Simulation summary

Formula  Symmetry  Functional  Spin-splitting energy ΔE (VB) [meV]  α (VB spin splitting) [eV Å]  Energy separation of the spin-split conduction bands [meV]  Conduction-band spin-splitting constant α [eV Å]
Rb<sub>2</sub>MgBr<sub>4</sub>  P2<sub>1</sub>/m  r²SCAN+SOC  0.00  0.00  0.00  0.00